Computed values

Task: estimate the GW (G₀W₀@r2SCAN) result for Ra2Ti3Nb4O18 (space group P21/c).
Answer: calculated electronic band gap 4.52 eV

Task: estimate the DFT-r2SCAN result for the (010) surface of Hf15TcO32 (space group Cm).
Answer: surface energy per unit area 1.41 J m-2

Q: What does DFT-r2SCAN give for the (001) facet of Pd2Ag2Zn (space group I4/mmm)?
A: The DFT-r2SCAN adsorption energy of atomic hydrogen is 0.18 eV, the DFT-r2SCAN adsorption energy of atomic sulfur is -0.796 eV and the r2SCAN-calculated ΔΔE_ads(H − S) is 0.98 eV.

Q: What does r2SCAN+U give for Ca8YCr7F40 (space group P-1)?
A: The calculated electronic band gap Eg with SOC included is 3.30 eV.

Q: What does DFT-r2SCAN give for the (100) facet of La2Y3Pt4 (space group P2_1/c)?
A: The work function Φ is 3.23 eV.

Q: What does DFT-r2SCAN give for Ti2SnO6 (space group Pnnm)?
A: The heat of formation is -2.81 eV per atom.

Task: estimate the r2SCAN with the RPA's correction result for a neutral O vacancy in KNaTiO3 (space group C2/c).
Answer: formation energy of a neutral O vacancy including the random phase approximation correction 6.11 eV

Q: What does DFT-r2SCAN give for the (010) facet of ZrTa2C2 (space group Immm)?
A: The r2SCAN molecular adsorption energy of H2 is -0.22 eV.

Task: estimate the DFT-r2SCAN result for the (01-11) facet of Co2Al2Si (space group P-3m1) (spin polarization neglected).
Answer: work function Φ 4.58 eV

Q: What does DFT-r2SCAN give for the (111) surface of Sc6Co2Al (space group Immm)?
A: The surface energy per unit area is 1.44 J m-2.

Task: estimate the DFT-r2SCAN result for TaTc (space group Pm-3m).
Answer: crystallographic density Dx 14.52 g/cm^3, energy relative to competing phases -181 meV/atom, cohesive energy per atom 7.69 eV per atom and N(EF) 0.21 per eV per atom

Q: What does r2SCAN+rVV10 give for HgSbAs (space group R3m)?
A: The heat of formation is 0.07 eV per atom.